SCAN predicts that Ni2Pd in #164 (remark: doubtful) has an E_f of 0.06 eV per atom.
r2SCAN gives ZrNiGeSi in #6 (remark: doubtful: it includes the strain energy of another functional's geometry) an E_f of -0.36 eV per atom.
PET-OMat-S (machine-learned potential) predicts that K2TeBr3I3 in #160 has an E_f of -1.01 eV per atom.
PBE+D3(BJ) gives AuScCl4 in #12 an E_f of -1.43 eV per atom.
PBE gives weberite-type Y3TaO7 in #20 an E_f of -3.48 eV per atom.
PBE predicts that InAl4Sb5 in #160 has an E_f of -0.17 eV per atom.
PBE gives TmCrSi3 in #194 an E_f of -0.42 eV per atom.
PET-OMat-S (machine-learned potential) predicts that CrPtTe4 in #164 has an E_f of -0.32 eV per atom.
LDA predicts that La4MgOS6 in #186 (remark: doubtful: it includes the strain energy of another functional's geometry) has an E_f of -2.40 eV per atom.
PET-OMAD-S (machine-learned potential) predicts that Li2PbNP in #123 has an E_f of -0.02 eV per atom.
r2SCAN gives ThCrSe3 in #63 (remark: doubtful: it includes the strain energy of another functional's geometry) an E_f of -1.44 eV per atom.
r2SCAN+rVV10 gives Sb2Ga3As5 in Cm (remark: doubtful: it includes the strain energy of another functional's geometry) an E_f of -0.14 eV per atom.
optB88-vdW gives InAlNSb in #6 (remark: doubtful: it includes the strain energy of another functional's geometry) an E_f of -0.26 eV per atom.
r2SCAN+SOC predicts that Ga5Al3N8 in #156 has an E_f of -1.01 eV per atom.
WC predicts that TaAl in #65 (remark: doubtful: it includes the strain energy of another functional's geometry) has an E_f of -0.22 eV per atom. Experimentally, TaAl (phase not stated) has a formation enthalpy of -19.2 kcal/mol (298 K).
vdW-DF-C09 predicts that In2GaAlO6 in #187 has an E_f of -2.27 eV per atom.